crystal	system	functional	remark	quadrupole coupling eQVzz/h of ²⁷Al [MHz]	net spin on the atom (in its Voronoi cell) [electrons]
alpha-aluminum oxide	complex formed by zirconium substituting for aluminum and calcium substituting for aluminum (ZrAl–CaAl), charge +1, spin 1/2, about C1 symmetry, nucleus: Al with 6 O at 1.80 to 2.01 Å, 1.97 Å from the atom with the most spin	PBEsol on HSE06 geometries	-	4.76	-0.005
wurtzite aluminum nitride	complex formed by silicon substituting for aluminum and oxygen substituting for nitrogen (SiAl–ON), charge +1, spin 1/2, about Cs symmetry, nucleus: Al with 4 N at 1.87 to 1.90 Å, 6.38 Å from the atom with the most spin, mean of 2 alike	DD-PBE0 on HSE06 geometries	this charge is never the stable one	2.09	0.001